a-InGaZnO4 (cooling rate 270 K/ps), O atom (neighbours Zn at 1.89 Å (which has 4 O), Zn at 1.95 Å (5 O), In at 2.02 Å (5 O); 3.09 Å from the defect) at an O vacancy (charge +2; the missing O was bonded to 1 In, 1 Ga and 2 Zn; nearest metals In at 2.4 Å, Zn at 2.4 Å, Ga at 2.6 Å, Zn at 3.0 Å and Zn at 3.2 Å), broadened by 1 eV, energy scale aligned to the experimental peak of ZnO; LAK with a full core hole on r²SCAN geometries (remark: not checked against measurements; a learned potential made the glass); O K-edge XAS peak cross-section (1st of 3 peaks) 0.76 Mb; cross section at the 2nd of 3 maxima in the O K-edge NEXAFS 0.59 Mb; O K-edge XANES peak cross-section (peak 3 of 3) 0.66 Mb